Simulation summary

Task: estimate the r2SCAN result for Ba$_4$Al$_8$O$_{15}$ (No. 182).
Answer: ΔH$_f$ -3.22 eV/atom

Q: What does Meep, on r2SCAN with the gap of HSE06 give for NaLi$_{11}$Ag$_6$BiSb$_5$ (No. 25)?
A: The wire grid polarizer contrast ratio at 365 nm is 63.4 dB and the TM transmittance of the wire-grid polarizer at 365 nm is 57 %.